We ran PET-OMAD-S (machine-learned potential) on a (100)-oriented surface of CoNiSi2 in P2_1 (d_slab = 13.4 Å) and found that its surface energy is 2.0 J/m^2.